Simulation summary

With r2SCAN, we obtain for CdSn3Nb2O9 (Cm) a mass density of 5.70 g/cm³, an energy above the convex hull of competing phases of 89 meV/atom and a cohesion energy of 5.29 eV atom⁻¹.
With r2SCAN, we obtain for monoclinic K$_{4}$(CO$_{3}$)$_{2}$·3H$_{2}$O (C2/c, monoclinic) a mass density of 2.22 g/cm³, an energy above the convex hull of competing phases of -17 meV/atom and a cohesion energy of 4.33 eV atom⁻¹. Experimentally, it has a density of 2.13 g/cm³ (monoclinic).
With r2SCAN+rVV10, we obtain for tetragonal SrIn$_{6}$ (P4/nbm, tetragonal) a mass density of 6.66 g/cm³, an energy above the convex hull of competing phases of -7 meV/atom, a cohesion energy of 2.84 eV atom⁻¹ and a DOS(E$_{F}$) of 0.37 per eV per atom.
Calculations on monoclinic Na$_{3}$BN$_{2}$ (P2$_{1}$/c, monoclinic) with r2SCAN yield a mass density of 2.21 g/cm³, an energy above the convex hull of competing phases of -167 meV/atom and a cohesion energy of 3.82 eV atom⁻¹. In experiments on it, the density is 2.1 g/cm³ (monoclinic).
Calculations on NiAs-type PtSn (P6$_{3}$/mmc, hexagonal) with r2SCAN yield a mass density of 12.82 g/cm³, an energy above the convex hull of competing phases of -84 meV/atom, a cohesion energy of 5.04 eV atom⁻¹ and a DOS(E$_{F}$) of 0.34 per eV per atom. Measurements on it find a density of 13.18 g/cm³ (niggliite, nickeline group).
Calculations on rhombohedral CdInPS (R3m, rhombohedral) with r2SCAN+rVV10 yield a mass density of 4.76 g/cm³, an energy above the convex hull of competing phases of 12 meV/atom and a cohesion energy of 3.21 eV atom⁻¹.
Calculations on monoclinic Ba$_{4}$Ir$_{3}$O$_{10}$ (P2$_{1}$/c, monoclinic) with r2SCAN yield a mass density of 8.38 g/cm³, an energy above the convex hull of competing phases of -7 meV/atom, a cohesion energy of 5.38 eV atom⁻¹ and a DOS(E$_{F}$) of 0.24 per eV per atom.
Calculations on monoclinic Y$_{3}$U$_{2}$Ru$_{4}$ (C2/m, monoclinic) with r2SCAN yield a mass density of 9.56 g/cm³, an energy above the convex hull of competing phases of 46 meV/atom, a cohesion energy of 5.83 eV atom⁻¹ and a DOS(E$_{F}$) of 0.64 per eV per atom.
With r2SCAN, we obtain for orthorhombic SrLa$_{4}$Pt$_{4}$ (Pnma, orthorhombic) a mass density of 9.89 g/cm³, an energy above the convex hull of competing phases of 49 meV/atom, a cohesion energy of 5.56 eV atom⁻¹ and a DOS(E$_{F}$) of 0.74 per eV per atom.
Calculations on hexagonal ErIrSn (P$\bar{6}$2m, hexagonal) with r2SCAN yield a mass density of 12.85 g/cm³, an energy above the convex hull of competing phases of -91 meV/atom and a DOS(E$_{F}$) of 0.60 per eV per atom.
With r2SCAN, we obtain for Ti$_{2}$AlC MAX phase a mass density of 4.04 g/cm³, an energy above the convex hull of competing phases of -13 meV/atom, a cohesion energy of 5.93 eV atom⁻¹ and a DOS(E$_{F}$) of 0.31 per eV per atom. As measured, it has a density of 4 g/cm³ (polycrystal, 298 K).
Calculations on Th2TiO6 (P212121) with r2SCAN+U yield a mass density of 8.05 g/cm³ and an energy above the convex hull of competing phases of 75 meV/atom.
With r2SCAN+rVV10, we obtain for cubic Tl$_{4}$Nb$_{4}$O$_{13}$ (F$\bar{4}$3m, cubic) a mass density of 7.81 g/cm³, an energy above the convex hull of competing phases of 44 meV/atom, a cohesion energy of 5.75 eV atom⁻¹ and a DOS(E$_{F}$) of 0.04 per eV per atom.
Calculations on orthorhombic Ag$_{2}$CdGeS$_{4}$ (Pna2$_{1}$, orthorhombic) with r2SCAN+rVV10 yield a mass density of 4.84 g/cm³, an energy above the convex hull of competing phases of -12 meV/atom and a cohesion energy of 3.44 eV atom⁻¹. As measured, it has a density of 4.827 g/cm³ (orthorhombic, Pna2_1, X-ray density).
With r2SCAN, we obtain for cubic Sc$_{2}$Ir$_{2}$O$_{7}$ (Fd$\bar{3}$m, cubic) a mass density of 8.14 g/cm³, an energy above the convex hull of competing phases of 87 meV/atom, a cohesion energy of 6.02 eV atom⁻¹ and a DOS(E$_{F}$) of 0.23 per eV per atom.
Calculations on rhombohedral Li$_{3}$Cd$_{3}$Sn (R$\bar{3}$m, rhombohedral) with r2SCAN yield a mass density of 5.85 g/cm³, an energy above the convex hull of competing phases of 18 meV/atom, a cohesion energy of 1.89 eV atom⁻¹ and a DOS(E$_{F}$) of 0.14 per eV per atom.
Calculations on orthorhombic TaNb$_{3}$C$_{4}$ (Cmmm, orthorhombic) with PBEsol yield a mass density of 9.58 g/cm³, an energy above the convex hull of competing phases of 13 meV/atom and a DOS(E$_{F}$) of 0.34 per eV per atom.
Calculations on M-type GdTaO4 (C2/c) with r2SCAN yield a mass density of 8.81 g/cm³, an energy above the convex hull of competing phases of -58 meV/atom and a cohesion energy of 7.40 eV atom⁻¹.
With r2SCAN+U, we obtain for Na3Fe5O9 (C2/c) a mass density of 3.81 g/cm³ and an energy above the convex hull of competing phases of 10 meV/atom.
With r2SCAN, we obtain for rhombohedral Pt$_{7}$RuN$_{16}$ (R$\bar{3}$, rhombohedral) a mass density of 12.48 g/cm³, an energy above the convex hull of competing phases of 398 meV/atom, a cohesion energy of 4.73 eV atom⁻¹ and a DOS(E$_{F}$) of 0.27 per eV per atom.
Calculations on rhombohedral InB$_{3}$O$_{6}$ (R3, rhombohedral) with r2SCAN yield a mass density of 4.84 g/cm³, an energy above the convex hull of competing phases of 195 meV/atom and a cohesion energy of 6.02 eV atom⁻¹.
With r2SCAN, we obtain for RbHgAs (P63/mmc) a mass density of 6.18 g/cm³, an energy above the convex hull of competing phases of -31 meV/atom, a cohesion energy of 1.81 eV atom⁻¹ and a DOS(E$_{F}$) of 0.04 per eV per atom.
With r2SCAN+rVV10, we obtain for Hf2MoIn (P4/mmm) a mass density of 11.95 g/cm³, an energy above the convex hull of competing phases of -64 meV/atom, a cohesion energy of 5.79 eV atom⁻¹ and a DOS(E$_{F}$) of 0.50 per eV per atom.
Calculations on tetragonal DyNbO$_{4}$ (I4$_{1}$/a, tetragonal) with r2SCAN yield a mass density of 7.18 g/cm³ and an energy above the convex hull of competing phases of -115 meV/atom.